First-principles data

Crystal; Symmetry; System; Theory; Remark; Result
Cd2HgS3; P3m1; point defect Hg_Cd^0 (site 2 of 2), relative to the pure elements, supercell of 24 atoms; DFT-LDA; doubtful: it includes the strain energy of another functional's geometry; formation energy 0.86 eV
La2PtSi; P21/m; -; r2SCAN meta-GGA; -; volume 26.1 Å³ per atom